crystalline W3Ta–a-ZrO2 interface, with 7 O/nm² at the interface by r²SCAN (remark: a learned potential made the glass) → work function of the parted electrode 5.555 eV, unrelaxed work of separation 2.748 J/m²
VSi3 on amorphous ZrO2 by r²SCAN (remark: a learned potential made the glass) → work function of the parted electrode 4.536 eV, unrelaxed work of separation 1.730 J/m²